First-principles data

| formula | space group | system | expt. | method | unit-cell parameter a [angstrom] | cell parameter along the c axis [angstrom] | ρ [g/cm^3] | average nearest-neighbor distance [angstrom] | shortest bond length from Se to its first coordination sphere [angstrom] | d_max from Se to its first coordination shell [angstrom] |
|---|---|---|---|---|---|---|---|---|---|---|
| chalcopyrite copper indium diselenide | I-42d | +1% uniaxial deformation along [001] | unstrained CuInSe2 (chalcopyrite, I-42d): a = 5.79, c = 11.62 Å, density = 5.89 g/cm³ | GGA-PBE | 5.837 | 11.92 | 5.500 | 2.497 | 2.444 | 2.656 |